Calculated properties

compound	space group	case	theory	remark	result
Ta2Nb3	Fmmm	interstitial P	r2SCAN meta-GGA	sensitive to the k-mesh	Eb of one added P atom 0.77 eV
V5SiC2	I4/mcm	P_i	r2SCAN meta-GGA	with one Si atom pushed out of its site, with the framework broken	Eb of one added P atom -2.49 eV
Ni3Si4	R-3m	P_i	r2SCAN meta-GGA	with one Ni atom pushed out of its site, with the framework broken	Eb of one added P atom -0.15 eV
Ta3Al2N	P4132	P_i	r2SCAN meta-GGA	with one N atom pushed out of its site, with the framework broken	Eb of one added P atom -3.38 eV
ScHf5	P-62m	P_i	r2SCAN meta-GGA	-	Eb of one added P atom 1.61 eV; ΔV_rel(P_i) 22.1 Å3; change in total magnetic moment of the cell on adding one P atom 0.00 μ_B
Co8Ni3	C2/m	interstitial P	r2SCAN meta-GGA	-	Eb of one added P atom -1.73 eV; ΔV_rel(P_i) 16.8 Å3; change in total magnetic moment of the cell on adding one P atom -1.3 μ_B
ZrNbC2	R-3m	P_i	r2SCAN meta-GGA	with one C atom pushed out of its site	Eb of one added P atom -4.48 eV; ΔV_rel(P_i) 20.6 Å3
ordered TiGe0.75Si0.25	P21/m	P_i	r2SCAN meta-GGA	-	Eb of one added P atom -2.58 eV; ΔV_rel(P_i) 19.4 Å3; change in total magnetic moment of the cell on adding one P atom 0.00 μ_B
Nb3B2	P4/mbm	P_i	r2SCAN meta-GGA	with the framework broken	Eb of one added P atom -1.84 eV
Hf12TiN7	R-3	P_i	r2SCAN meta-GGA	-	Eb of one added P atom 1.33 eV; ΔV_rel(P_i) 15.0 Å3; change in total magnetic moment of the cell on adding one P atom 0.00 μ_B
Ru7B3	P63mc	interstitial P	DFT-LDA	-	Eb of one added P atom -1.47 eV; ΔV_rel(P_i) 14.0 Å3; change in total magnetic moment of the cell on adding one P atom 0.00 μ_B
Sc3In2Te6	C2/m	P_i	r2SCAN+rVV10	-	Eb of one added P atom -1.05 eV; ΔV_rel(P_i) 28.6 Å3; change in total magnetic moment of the cell on adding one P atom 0.00 μ_B
Ca4Ni3(CN)2C	C2/m	interstitial P	r2SCAN meta-GGA	-	Eb of one added P atom -0.13 eV; ΔV_rel(P_i) 12.1 Å3; change in total magnetic moment of the cell on adding one P atom 0.00 μ_B
Hf3GaC	Cmcm	P_i	r2SCAN meta-GGA	with one C atom pushed out of its site, with the framework broken	Eb of one added P atom -1.05 eV
BiInO4	Cmmm	P_i	r2SCAN meta-GGA	-	Eb of one added P atom 5.87 eV; ΔV_rel(P_i) 34.3 Å3; change in total magnetic moment of the cell on adding one P atom 0.00 μ_B
Dy2FeN3	Immm	P_i	r2SCAN meta-GGA	may include the filling of a band	Eb of one added P atom -4.18 eV